First-principles data

beta-Ga2O3 (C2/m) containing 3.2×10²¹ tantalum atoms per cubic centimeter in place of 8.33% of its gallium atoms, periodically repeated neutral dopants, site with 6 O neighbors, r2SCAN lattice constants of the pristine host, no SOC | TASK on r²SCAN geometries (remark: not checked against measurements; dopant states pin the Fermi level, so the carrier count is an estimate) | mean energy of the lowest majority-spin Ta d level in the conduction band (above the valence band edge) 4.41 eV | bottom of the lowest majority-spin Ta d level in the conduction band (above the valence band edge) 4.14 eV | top of the lowest majority-spin Ta d level in the conduction band (above the valence band edge) 4.63 eV | occupation of the lowest conduction-band Ta d level in the majority spin channel 100 % | share on Ta of the lowest majority-spin Ta d level in the conduction band 77 %